1. Hf2TiSnSe8 [C2/m, monoclinic]: r²SCAN+D3(BJ) DOS near E_F (about ±0.4 eV) 0.194 states/eV per atom, highest Γ-point phonon frequency of the simulation cell 282.9 cm-1
2. Zr4Ag3In [P4/mmm]: DFT (PBEsol) formation energy -0.16 eV atom⁻¹
3. Si5C3Ge2 [I-4m2, tetragonal]: DFT (r2SCAN) lowest optical-branch frequency at the BZ center (negative for an imaginary mode) 87.17 cm-1
4. Rb2K2SrCa3Sb4 [Fmm2, orthorhombic]: SG4 computed band gap E_g 1.35 eV
5. TiPtSi [F-43m, cubic], at p = 6 GPa: DFT (r2SCAN) cell volume per atom 16.3 Å3/atom
6. Fe3Rh [Pm-3m, cubic]: PET-OMat-S (machine-learned potential) (remark: not the ground state; without LO-TO splitting) highest optical phonon frequency at Γ 248 cm-1
7. CaPdBi2O6 [R3]: SevenNet-l3i5 (machine-learned potential) formation energy -1.32 eV atom⁻¹
8. PbCd2S3 [Imm2, orthorhombic]: MACE-MPA-0 (machine-learned potential) formation energy -0.52 eV atom⁻¹